Computed values

baddeleyite-type hafnium oxide, pair made of a Nb dopant on a Hf site and a La dopant on a Hf site, charge -1, spin 1/2, about C1 symmetry, nucleus: O with 3 Hf at 2.07 to 2.32 Å, 1 Nb at 2.27 Å and 1 O at 2.37 Å, 2.27 Å from the atom with the most spin by HSE06 → principal component of A(¹⁷O) with the smallest absolute value 2.15 MHz, ¹⁷O A-tensor eigenvalue of intermediate magnitude 4.02 MHz, ¹⁷O HFC principal value A_ii (greatest in magnitude) -5.94 MHz, core-polarisation term of the isotropic ¹⁷O HFCC 0.98 MHz